First-principles data

an O vacancy near the interface of amorphous HfO2 on monolayer MoS2, 1.1 Å into the amorphous HfO2 from interface 1, at a site bonded to 2 Hf / HISS (remark: one site in one model; shallow levels aren't counted; the defect moves or rebonds away from this site; a lower structure may be missing) / stable charge state q for all Fermi levels in the gap of the MoS2 monolayer: 2 e